DFT results

Within r2SCAN+rVV10, CmBr2F in R3m is found to have an effective valence band density of states (300 K) of 2.3e+19 cm⁻³, a separation of the two highest valence bands in the VBM spin channel of 0.26 eV and an energy spacing ΔE between the α- and β-spin valence-band tops of 0.15 eV.
Within r2SCAN+U, Na3GdMn3O3(AsO4)3 in P63/m is found to have an effective valence band density of states (300 K) of 2.7e+20 cm⁻³, a separation of the two highest valence bands in the VBM spin channel of 0.00 eV and an energy spacing ΔE between the α- and β-spin valence-band tops of 1.43 eV.
Within r2SCAN+U, copper cobaltite in I41/amd is found to have an effective valence band density of states (300 K) of 6e+20 cm⁻³, a separation of the two highest valence bands in the VBM spin channel of 0.00 eV and an energy spacing ΔE between the α- and β-spin valence-band tops of 0.29 eV.
SrPaCl6 in C2/m was studied in r2SCAN+rVV10, where its effective valence band density of states (300 K) equals 2.5e+21 cm⁻³, its separation of the two highest valence bands in the VBM spin channel equals 2.95 eV and its energy spacing ΔE between the α- and β-spin valence-band tops equals 2.97 eV.
Tl2V3Br8 in C2/m was studied in r2SCAN+U+rVV10, where its effective valence band density of states (300 K) equals 5.5e+20 cm⁻³, its separation of the two highest valence bands in the VBM spin channel equals 0.08 eV and its energy spacing ΔE between the α- and β-spin valence-band tops equals 0.18 eV.
BaYb6Si7O24 in P21/m was studied in r²SCAN, where its effective valence band density of states (300 K) equals 7.5e+20 cm⁻³, its separation of the two highest valence bands in the VBM spin channel equals 0.00 eV and its energy spacing ΔE between the α- and β-spin valence-band tops equals 0.08 eV.
RbGdBeF6 in P21/m was studied in r²SCAN, where its effective valence band density of states (300 K) equals 6.6e+20 cm⁻³, its separation of the two highest valence bands in the VBM spin channel equals 0.00 eV and its energy spacing ΔE between the α- and β-spin valence-band tops equals 0.29 eV.
manganese orthostannate in Imma was studied in r2SCAN+U, where its effective valence band density of states (300 K) equals 3.1e+20 cm⁻³, its separation of the two highest valence bands in the VBM spin channel equals 0.11 eV and its energy spacing ΔE between the α- and β-spin valence-band tops equals 1.12 eV.
Within r²SCAN, NpFe4P12 in Im-3 is found to have an effective valence band density of states (300 K) of 4.2e+18 cm⁻³, a separation of the two highest valence bands in the VBM spin channel of 0.26 eV and an energy spacing ΔE between the α- and β-spin valence-band tops of 0.07 eV.
CuMgMn3O8 in C2/m was studied in r2SCAN+U, where its effective valence band density of states (300 K) equals 5.2e+19 cm⁻³, its separation of the two highest valence bands in the VBM spin channel equals 0.49 eV and its energy spacing ΔE between the α- and β-spin valence-band tops equals 0.16 eV.
CoGe2F6 in C2/c was studied in r2SCAN+U, where its effective valence band density of states (300 K) equals 6.5e+20 cm⁻³, its separation of the two highest valence bands in the VBM spin channel equals 0.00 eV and its energy spacing ΔE between the α- and β-spin valence-band tops equals 0.02 eV.
ZnNiFe4O8 in R3m was studied in r2SCAN+U, where its effective valence band density of states (300 K) equals 6.3e+20 cm⁻³, its separation of the two highest valence bands in the VBM spin channel equals 0.00 eV and its energy spacing ΔE between the α- and β-spin valence-band tops equals 0.50 eV.
Within r2SCAN+rVV10, Sr2PuS4 in Pbam is found to have an effective valence band density of states (300 K) of 5.4e+19 cm⁻³, a separation of the two highest valence bands in the VBM spin channel of 0.07 eV and an energy spacing ΔE between the α- and β-spin valence-band tops of 0.60 eV.
RbCuUSe3 in Cmcm was studied in r2SCAN+rVV10, where its effective valence band density of states (300 K) equals 1.7e+20 cm⁻³, its separation of the two highest valence bands in the VBM spin channel equals 0.01 eV and its energy spacing ΔE between the α- and β-spin valence-band tops equals 0.58 eV.
Within r2SCAN+U+rVV10, CsLaCoCl6 in C2 is found to have an effective valence band density of states (300 K) of 6.5e+20 cm⁻³, a separation of the two highest valence bands in the VBM spin channel of 0.00 eV and an energy spacing ΔE between the α- and β-spin valence-band tops of 0.07 eV.
Within r2SCAN+rVV10, Rb3InNp2S6 in C2/m is found to have an effective valence band density of states (300 K) of 7.3e+19 cm⁻³, a separation of the two highest valence bands in the VBM spin channel of 0.00 eV and an energy spacing ΔE between the α- and β-spin valence-band tops of 2.13 eV.
Within r2SCAN+U, SrCo2F6 in P-31m is found to have an effective valence band density of states (300 K) of 1.5e+21 cm⁻³, a separation of the two highest valence bands in the VBM spin channel of 0.00 eV and an energy spacing ΔE between the α- and β-spin valence-band tops of 0.69 eV.
Within r²SCAN, Li4CrPu3S8 in R-3m is found to have an effective valence band density of states (300 K) of 2.3e+21 cm⁻³, a separation of the two highest valence bands in the VBM spin channel of 0.00 eV and an energy spacing ΔE between the α- and β-spin valence-band tops of 1.58 eV.
TlFe2Br6Cl2 in P-3 was studied in r2SCAN+U+rVV10, where its effective valence band density of states (300 K) equals 8.6e+20 cm⁻³, its separation of the two highest valence bands in the VBM spin channel equals 0.93 eV and its energy spacing ΔE between the α- and β-spin valence-band tops equals 0.70 eV.
Ni5O8 in R-3m was studied in r2SCAN+U, where its effective valence band density of states (300 K) equals 1.2e+20 cm⁻³, its separation of the two highest valence bands in the VBM spin channel equals 0.00 eV and its energy spacing ΔE between the α- and β-spin valence-band tops equals 0.27 eV.
RbBaMnS4 in P21/m was studied in r2SCAN+rVV10, where its effective valence band density of states (300 K) equals 5.2e+19 cm⁻³, its separation of the two highest valence bands in the VBM spin channel equals 0.00 eV and its energy spacing ΔE between the α- and β-spin valence-band tops equals 0.27 eV.
Rb3Ac3PuO8 in R-3m was studied in r²SCAN, where its effective valence band density of states (300 K) equals 1.9e+20 cm⁻³, its separation of the two highest valence bands in the VBM spin channel equals 0.02 eV and its energy spacing ΔE between the α- and β-spin valence-band tops equals 1.59 eV.
CaCoSi4O10 in Ccce was studied in r2SCAN+U, where its effective valence band density of states (300 K) equals 6.6e+20 cm⁻³, its separation of the two highest valence bands in the VBM spin channel equals 0.00 eV and its energy spacing ΔE between the α- and β-spin valence-band tops equals 0.33 eV.
Na2(O2)Cl in C2/m was studied in r²SCAN, where its effective valence band density of states (300 K) equals 1.9e+20 cm⁻³, its separation of the two highest valence bands in the VBM spin channel equals 2.72 eV and its energy spacing ΔE between the α- and β-spin valence-band tops equals 0.54 eV.
Within r2SCAN+U, NiCr3(OH)6Cl2 in R-3m is found to have an effective valence band density of states (300 K) of 2.2e+21 cm⁻³, a separation of the two highest valence bands in the VBM spin channel of 0.00 eV and an energy spacing ΔE between the α- and β-spin valence-band tops of 2.25 eV.
Within r²SCAN, Eu2MgH6 in P-3m1 is found to have an effective valence band density of states (300 K) of 8.9e+19 cm⁻³, a separation of the two highest valence bands in the VBM spin channel of 0.06 eV and an energy spacing ΔE between the α- and β-spin valence-band tops of 2.51 eV.
BaCr(PO4)2 in P-3 was studied in r2SCAN+U, where its effective valence band density of states (300 K) equals 5.4e+20 cm⁻³, its separation of the two highest valence bands in the VBM spin channel equals 0.00 eV and its energy spacing ΔE between the α- and β-spin valence-band tops equals 0.44 eV.
C4H4CoN2O10V4 in P21/m was studied in r2SCAN+rVV10, where its effective valence band density of states (300 K) equals 3.4e+20 cm⁻³, its separation of the two highest valence bands in the VBM spin channel equals 0.00 eV and its energy spacing ΔE between the α- and β-spin valence-band tops equals 0.81 eV.
PuIBrF in R3m was studied in r2SCAN+rVV10, where its effective valence band density of states (300 K) equals 3.3e+20 cm⁻³, its separation of the two highest valence bands in the VBM spin channel equals 0.18 eV and its energy spacing ΔE between the α- and β-spin valence-band tops equals 1.02 eV.
Within r2SCAN+U, CoFe5(PO4)6 in R3 is found to have an effective valence band density of states (300 K) of 2.7e+20 cm⁻³, a separation of the two highest valence bands in the VBM spin channel of 0.01 eV and an energy spacing ΔE between the α- and β-spin valence-band tops of 0.01 eV.
CrOF in P21/m was studied in r2SCAN+U, where its effective valence band density of states (300 K) equals 7.3e+20 cm⁻³, its separation of the two highest valence bands in the VBM spin channel equals 0.11 eV and its energy spacing ΔE between the α- and β-spin valence-band tops equals 0.18 eV.
Within r2SCAN+U+rVV10, Rb2KVCl6 in C2/m is found to have an effective valence band density of states (300 K) of 5.7e+20 cm⁻³, a separation of the two highest valence bands in the VBM spin channel of 0.00 eV and an energy spacing ΔE between the α- and β-spin valence-band tops of 0.92 eV.